Calculated properties

PET-OMat-S (machine-learned potential) run on MgZrCo (space group Cmcm, No. 63), at a pressure of 3 GPa finished: lowest zone-centre optic mode frequency (negative when imaginary) = 95.27 1/cm
SevenNet-l3i5 (machine-learned potential) run on ScHfRh2 (space group Fm-3m) finished: lowest zone-centre optic mode frequency (negative when imaginary) = 54.96 1/cm
DFT (PBEsol) run on ZrFe5 (space group F-43m, No. 216), at a pressure of 5 GPa finished: lowest zone-centre optic mode frequency (negative when imaginary) = 170.3 1/cm
DFT (PBEsol) run on Ca2LaO3 (space group P-3m1, No. 164) finished: lowest zone-centre optic mode frequency (negative when imaginary) = 117.5 1/cm
DFT (PBEsol) run on dimanganese phosphide (space group I4/mcm, No. 140), [001]–[110] shear strain: +3.6% finished: lowest zone-centre optic mode frequency (negative when imaginary) = 190.1 1/cm
DFT (PBEsol) run on Ba4PI4Br (space group C2/m, No. 12) finished: lowest zone-centre optic mode frequency (negative when imaginary) = 15.85 1/cm, mean clamped-ion dielectric constant = 4.297, orientationally averaged refractive index in the long-wavelength limit = 2.073
DFT (PBEsol) run on B4PAsSb2 (space group Pmm2, No. 25), at a pressure of 3 GPa finished: lowest zone-centre optic mode frequency (negative when imaginary) = 106.8 1/cm, κ_l,avg (300 K) = 155.4 W/m·K, isotopically pure lattice thermal conductivity κ_pure at 300 K, averaged over x, y and z = 185.1 W/m·K
DFT-LDA run on hexagonal LiO (space group P63/mmc) finished: lowest zone-centre optic mode frequency (negative when imaginary) = 137.5 1/cm, mean clamped-ion dielectric constant = 3.246, orientationally averaged refractive index in the long-wavelength limit = 1.802, optical birefringence (extraordinary minus ordinary) = 0.353
PET-MAD-S 1.6 (machine-learned potential) run on Ag2Zn2AlGaSe6 (space group P1, No. 1) finished: lowest zone-centre optic mode frequency (negative when imaginary) = 37.56 1/cm
PET-OMat-S (machine-learned potential) run on InAlB2N4 (space group Pmm2, No. 25) finished: lowest zone-centre optic mode frequency (negative when imaginary) = 150.4 1/cm
HSE06 hybrid DFT run on Ba3Mg2Cu2P4 (space group P-3m1), on the lattice of Ba3Mg2Cu2As4 finished: lowest zone-centre optic mode frequency (negative when imaginary) = 46.70 1/cm
BEEF-vdW run on L21 TiPd2In finished: lowest zone-centre optic mode frequency (negative when imaginary) = 93.55 1/cm